Calculations on a lead atom occupying an indium lattice site (next to 4 Ga and 8 In) in BiGaIn6 (P4/mmm, no. 123) (1 of 24 replaced) with r²SCAN+SOC (remark: doubtful) yield a ΔE_sub of 0.21 eV.

With DFT (PBEsol), we obtain for a neutral Se vacancy (site 3 of 3) in Ag2FeGeSe4 (Pmn21) (32-atom cell) (remark: doubtful) a net μ_spin per cell of 0.447 μ_B and a maximum local spin moment of 3.142 μ_B.

Calculations on NaLi2CrO4 (I-42m) with HSE06 hybrid DFT yield a theoretical HOMO-LUMO gap of 2.165 eV and a maximum local spin moment of 0.967 μ_B.

Calculations on the (110) ZnPdZrMg surface (F-43m, no. 216) (4.6-Å-thick slab) with r²SCAN+SOC yield a work function φ of 3.88 eV.